Computed values

With r2SCAN+rVV10, we obtain for bare m-ZrO₂(1̄11) with adsorbed AlCl₃ (coverage 0.75 per nm², intact) (remark: at best metastable, as a reacted form is lower in r2SCAN+rVV10) a shortest adsorbate–surface Cl–Zr distance of 2.79 Å, a shortest adsorbate–surface Al–O distance of 1.74 Å and a largest change in Al-Cl bond length on adsorption of 0.138 Å.